Simulation summary

| compound | symmetry | system | functional | DOS near EF (about ±0.2 eV) [states/eV per atom] | strain energy per atom [meV per atom] | mean biaxial stress (tension positive) [GPa] |
|---|---|---|---|---|---|---|
| Zr₃Ti₃GaBi₂ | P6̄2m | biaxially strained by +2.4% in the (0001) plane | r2SCAN | 0.386 | 14.36 | 4.570 |